DFT results

LAK ΔSCF on r2SCAN geometries run on reduced-density amorphous InGaZnO₄ (ρ = 4.75 g cm⁻³), metal atom (of those within 4 Å) whose 1s level changes most at interstitial H (charge +1) (remark: not checked against measurements; a learned potential made the glass; without the cell's charged background, about 0.2 eV higher per unit of positive charge; some sites include a lasting rearrangement of the glass) finished: In 3d XPS binding-energy shift from the element's average in the defect-free film (mean over the 7 sites 5-fold coordinated by O) = 0.39 eV, In 3d XPS binding-energy shift from the element's average in the defect-free film (mean over the 3 sites 6-fold coordinated by O) = 0.40 eV
PBEsol ΔSCF on r2SCAN geometries run on bixbyite In2O3 [Ia-3], Sb on In's site, charge +2, on the In site with 6 O at 2.18 Å, atom: In with 6 O at 2.10 to 2.33 Å, 3.4 Å from the defect (remark: such values missed their lab check, which had only other elements) finished: In 3d BE shift referenced to the same crystallographic site in the pristine host = 0.82 eV, In 3d BE shift referenced to the mean over In sites in the pristine host = 0.83 eV
r2SCAN ΔSCF run on amorphous In-Ga-Zn-O (In:Ga:Zn = 4:1:1), In atom (neighbours O at 2.06, 2.06, 2.16 and 2.20 Å; H at 2.05 Å; nearest metal Ga at 3.23 Å; 2.05 Å from the defect) at an O vacancy holding two H (charge 0; as two H on metals; the missing O was bonded to 4 In; nearest metals In at 2.2 Å, In at 2.2 Å, In at 2.2 Å, In at 2.3 Å and In at 3.7 Å) (remark: not checked against measurements; a learned potential made the glass; includes a lasting rearrangement of the glass) finished: ΔE_B(In 3d) with respect to the pristine-film In average = 0.07 eV